First-principles data

| compound | symmetry | system | theory | result |
|---|---|---|---|---|
| cerium bismuth thorium oxide Ce8BiTh3O24 | P-3m1 | - | DFT (r2SCAN) | cell volume per atom 14 Å³/atom |
| Be6Zn4Ge3Si7N20 | P2_1 | - | hybrid DFT (HSE06) | calculated minimum direct energy gap 5.30 eV; mass per unit volume 4.48 g cm⁻³; energy relative to competing phases 33 meV/atom |
| ZnBa2TeF4 | Pm | - | DFT (r2SCAN) | ΔE_f -3.2 eV atom⁻¹ |
| copper magnesium oxide Cu6MgO8 | Fm-3m | (1 1 1)-oriented surface | DFT (r2SCAN) | surface energy σ 0.8 J/m² |
| W3TiKSi8N16 | Amm2 | - | DFT (r2SCAN) | net magnetization 0.0 μB per atom |
| SnInZnCu3O6 | C2 | - | the Bethe-Salpeter equation (on r2SCAN's bands) | Bethe-Salpeter binding energy E_b of the first singlet exciton 0.207 eV; E(first non-dark singlet) − E(S_1) 207 meV; exciton singlet–triplet splitting 82.6 meV |
| Ga2O3 | P63/mmc | (10-14) surface | DFT (r2SCAN) | ionisation energy 7.3 eV |
| Sr2NF | R-3m | start: r²SCAN | GW (G0W0@r2SCAN) | calculated E_gap 2.9 eV |
| Nb24NaC12O8 | P-3m1 | - | DFT (r2SCAN) | compression modulus 104 GPa |
| palladium vanadium oxide PdV2O6 | P-1 | - | r2SCAN+U+rVV10 | calculated minimum direct energy gap 1.11 eV |
| Sr2BeAs2 | Ibam | - | r2SCAN+rVV10 | mass per unit volume 4.48 g cm⁻³; energy relative to competing phases -58 meV/atom; cohesion energy 3.90 eV atom⁻¹ |
| TaIr4Ga3 | I4/mmm | - | DFT (PBEsol) | mass per unit volume 16.77 g cm⁻³; energy relative to competing phases 75 meV/atom; DOS at the Fermi level 0.12 per eV per atom |
| intermetallic AcAl2(1 1 4) | I4_1/amd | - | DFT (r2SCAN) | surface energy σ 1.1 J/m² |
| strontium iridium oxide Sr3IrO6 | Fddd | - | r2SCAN+rVV10 | maximum local magnetic moment 1.19 μB; net magnetization 0.00 T; energy gain of the FM state over the most stable alternative spin configuration -35 meV per magnetic atom |
| rubidium mercury cadmium telluride Rb2HgCd2Te4 | Ima2 | - | r2SCAN+rVV10 | calculated E_gap 1.6 eV |
| NiZnP2S6(1 0 -1) | Cc | - | r2SCAN+rVV10 | surface energy σ 0.4 J/m² |